{"compound": "2×1-reconstructed, hydrogen-passivated silicon (001) surface under −1.5% epitaxial strain", "system": "neutral Sb atom on Si's site, cell area 2.29 nm²", "method": "r²SCAN+rVV10", "mean length of the Sb atom's bonds to the host (in the second atomic layer) [Å]": 2.58, "mean length of the Sb atom's bonds to the host (in the top atomic layer, without that site's H) [Å]": 2.62}
{"compound": "polar orthorhombic (Pca21) Hf0.5Zr0.5O2 with Al on 6.25% of the cation sites, compensating vacancies on 1.56% of the O sites and uncompensated vacancies on 1.56% of the O sites", "system": "stress-free, one quasi-random Hf15Zr15Al2O62 cell, single domain, axis 1 the long one and 3 along the polarization as counted from fluorite", "method": "r²SCAN", "remark": "not checked against measurements", "e33 [C/m2]": -1.27, "e31 [C/m2]": -1.87, "e32 [C/m2]": -1.42, "e15 [C/m2]": -0.41, "e24 [C/m2]": 0.89}
{"compound": "InGaZnO4 with an amorphous structure", "system": "O atom (bonded to 1 In, 2 Ga and 1 Zn at 1.87 to 2.26 Å), melt-quench model no. 5, without defects", "method": "HSE06 on r²SCAN geometries", "remark": "such values missed their lab check; a learned potential made the glass; the sign means little, as η is near 1", "electric quadrupole coupling constant C_Q of the O-17 nucleus [MHz]": -2.10}
{"compound": "quartz (SiO2)", "space_group": "P3221", "system": "carbon at the oxygen position complexed with gallium at the silicon position, defect charge -1, C1 point symmetry", "method": "PBEsol at r²SCAN's lattice", "carbon–silicon bond distance in the defect center [Å]": 1.783}
{"compound": "HiPr-amd adsorbed on Ni/Si-terminated NiSi(111)", "system": "HiPr-amd: N,N'-diisopropylacetamidine", "method": "detailed balance with unit sticking on r²SCAN+rVV10//rev-vdW-DF2", "remark": "the same calculation in rev-vdW-DF2 missed its lab check on binding energies", "log10 of the desorption rate constant in s⁻¹ at 200 °C": -7.1, "log10 of the desorption rate constant in s⁻¹ at 300 °C": -2.2, "log10 of the desorption rate constant in s⁻¹ at 400 °C": 1.2}
{"compound": "Ru(0001), with a full layer of H in fcc hollows", "system": "reaction Ru(EtCp)2 → C14H17Ru* + H* (by C-H scission; Ru(EtCp)2 = bis(ethylcyclopentadienyl)ruthenium), 1.01 nm² cell", "method": "rev-vdW-DF2//r²SCAN+rVV10", "remark": "r2SCAN+rVV10 missed its lab check on barriers", "ETS − EIS, with the adsorbed state as initial state (IS) [eV]": 1.72, "apparent barrier (transition state vs. separated reactants) [eV]": 0.88}
{"compound": "COS on fluorinated monoclinic HfO2(-111) with 18.3 F/nm²", "system": "adsorbed as the whole molecule, 0.76 per square nanometre", "method": "rev-vdW-DF2//r²SCAN+rVV10", "remark": "not checked against measurements; the surface is metastable, as it has a lower form; a bond of the surface opens", "electronic adsorption energy ΔE_ads, exothermic negative [eV]": -0.29}
{"compound": "tetragonal Lu2Pd2In", "space_group": "P4/mbm", "system": "r2SCAN-optimized geometry", "method": "GGA-PBEsol", "ρλ along the a axis at constant λ [×10⁻¹⁶ Ω m²]": 20.7, "ρ₀λ product along c (constant mean free path approximation) [×10⁻¹⁶ Ω m²]": 14.5, "ρ·λ (constant-MFP model, with ρ taken as 3/Tr σ) [×10⁻¹⁶ Ω m²]": 18.1}
{"compound": "gaseous FeF2(CO)3", "system": "name: tricarbonyldifluoroiron", "method": "ωB97X-D3(BJ)", "Hirshfeld spin density on each carbonyl ligand": 0.03}
{"compound": "N occupying the oxygen site in amorphous 1:1:4 In-Ga-Zn oxide", "system": "oxygen position formerly bound to four zinc atoms at 1.99, 2.03, 2.04 and 2.09 Å, Fermi level at the bottom of the conduction band, relative to half a molecule each of N2 and O2", "method": "r²SCAN", "remark": "a learned potential made the glass; not checked against measurements, and a related check on crystals missed; one site in one model", "E_f (q = +1) [eV]": 5.44, "E_f (q = -1) [eV]": 3.80}
{"compound": "CCCC* dissociation to 2 C2* on the Si termination of TaSi2(10-12)", "method": "rev-vdW-DF2", "remark": "not checked against measurements", "ΔE_rxn (species adsorbed separately) [eV]": 0.97}
{"compound": "ZnO in the B4 (wurtzite) structure", "system": "single-domain (0001) epitaxial film, +3% in-plane biaxial strain", "method": "r²SCAN", "remark": "not checked against measurements; may be wrong, to judge by measurements", "effective d33 of a film clamped by its substrate, along the film normal [pm/V]": 11.07}
{"compound": "vacancy-compensated Er-doped Pca2₁ Hf0.5Zr0.5O2, Er on 6.25% of cation sites and vacancies on 1.56% of O sites", "system": "coherently strained (001) film, 0% biaxial, disorder represented by one Hf15Zr15Er2O63 quasirandom cell, single ferroelectric domain, 1-axis long, 3-axis parallel to the fluorite-referenced polarization", "method": "GGA-PBEsol", "remark": "not checked against measurements", "C11 [GPa]": 361, "C22 [GPa]": 372, "C33 [GPa]": 368, "C23 [GPa]": 126, "C13 [GPa]": 117, "C12 [GPa]": 147}
{"compound": "the reaction Ti(N(CH3)2)4(g) + Si2Cl6(g) + H2(g) → TiSi2(s) + 4 CH3NCH2(g) + 6 HCl(g)", "method": "CCSD(T) with measured sublimation enthalpies and rev-vdW-DF2's formation energy of the solid", "change in enthalpy on reaction, ΔH, at 298 K [eV]": 8.32}
{"compound": "layered hexagonal AlN with buckling suppressed by constraint", "system": "epitaxially strained to the (0001) plane of the wurtzite phase at -3% biaxial strain", "method": "LDA", "remark": "not checked against measurements", "energy difference from the wurtzite film, E − E_film(wurtzite) [meV per formula unit]": 685.1}
{"compound": "CCHCHCO(ads) → CCHCHC(ads) + O(ads) on Rh(111) at an O precoverage of 6.0 nm⁻²", "system": "supercell area of 1.01 nm²", "method": "rev-vdW-DF2", "remark": "not checked against measurements; the layer rearranges into a higher form than its reference, and a lower one may exist", "ΔE_rxn (species adsorbed separately) [eV]": 0.49}